First-principles data

Formula & System & Theory & Remark & Barrier to migrate 10 Å from its lowest site [eV] \\
\hline
interstitial Rh in amorphous La2O3 & charge state +1, averaged over cells & DD-PBE0 on r2SCAN geometries & not checked against measurements; a learned potential made the glass; a lower path may be missing; the glass settles at the lowest site, which raises the barrier; an electronic state is unsure & 2.86 \\